Simulation summary

According to optB88-vdW, the (100) facet of Zr4NiGa [I422] (slab thickness = 6.7 Å) has a work function of 2.94 eV. At the HSE12 level, the (100) surface of Cr8N [P42/mnm] (8.2 Å film) shows a work function of 4.67 eV. At the MS-PBEl level, a (11-20) film of Sc2InS (about 9 Å thick (on the ordered crystal's own axes), with Te for the outermost S) shows a work function of 3.19 eV. At the DFT-HSE06 level, the (100) facet of Mg2HfGa5 [I4/mmm] (slab thickness = 10.0 Å) shows a work function of 3.96 eV. At the DFT-PBEsol level, the (010) facet of Co2Pt6Ni [Fmmm] (slab thickness = 22.5 Å) shows a work function of 5.55 eV. At the r2SCAN+rVV10+SOC level, the (010) surface of W7Ag [Cmmm] (8.9 Å film) shows a work function of 4.84 eV. At the HISS+SOC level, the (110) facet of IrRhIn2 [Fm-3m] (slab thickness = 11.3 Å) shows a work function of 4.87 eV. According to rMS-RPBEl, the (010) facet of CaIr2B2 [Fddd] (slab thickness = 9.2 Å) has a work function of 4.27 eV. According to DFT-HSE06, the (001) surface of HfCoSi [Pnma] (14.0 Å film) has a work function of 3.55 eV. According to DFT-HSE06, the (11-20) facet of PtAgCu5Al [R3m] (slab thickness = 6.2 Å) has a work function of 4.58 eV. At the r2SCAN+SOC level, the (10-10) facet of Ti2TaRu6Al3 [P-3m1] (slab thickness = 7.4 Å) shows a work function of 4.12 eV. At the DFT-PBEsol level, the (001) facet of SrCuGe [P213] (slab thickness = 9.7 Å) shows a work function of 3.23 eV. According to rMS-RPBEl, the (110) facet of YSc4 [I4/mmm] (slab thickness = 9.3 Å) has a work function of 2.64 eV. According to DFT-r2SCAN, the (110) surface of Hf2ZnSi [P21/m] (8.9 Å film) has a work function of 4.02 eV. At the DFT-HSE06 level, the (100) facet of LaPdZnGe2 [I-4m2] (slab thickness = 4.2 Å) shows a work function of 4.05 eV. According to vdW-DF3-opt2, the (110) surface of CaO4 [P2/m] (9.1 Å film) has a work function of 5.32 eV.